Simulation summary

## a-Al2O3/a-InGaZn4O7 interface with a nearby oxygen vacancy, 2.6 Å from interface 2 in a-InGaZn4O7, coordinated by 3 In
HSE06 results
remark: one site in one model; a metastable level; the glass itself may hold the carrier; this method missed its lab check; includes rebonding
vertical level above valence band of amorphous InGaZn4O7 (charge +1 to 0): 2.91 eV
relaxation energy after the vertical transition (charge +1 to 0): 0.53 eV
vertical level above valence band of amorphous InGaZn4O7 (charge 0 to +1): 1.36 eV
relaxation energy after the vertical transition (charge 0 to +1): 1.02 eV
mass-weighted displacement ΔQ between the charge states (+1/0): 6.0 amu^½ Å

## a-HfO2/a-InGaZn4O7 interface with a nearby oxygen vacancy, interface 2, depth 0.9 Å into a-InGaZn4O7, CN(Hf) = 1, CN(In) = 1, CN(Zn) = 2
HSE06 results
remark: one site in one model; the glass itself may hold the carrier; a nearby site is lower; a lower state of another sort isn't counted; not converged with the cell's size; a lower structure may be missing; this method missed its lab check; includes rebonding
vertical level above valence band of amorphous InGaZn4O7 (charge +2 to +1): 3.08 eV
relaxation energy after the vertical transition (charge +2 to +1): 1.58 eV
vertical level above valence band of amorphous InGaZn4O7 (charge +1 to +2): 0.56 eV
relaxation energy after the vertical transition (charge +1 to +2): 0.95 eV
mass-weighted displacement ΔQ between the charge states (+2/+1): 15.5 amu^½ Å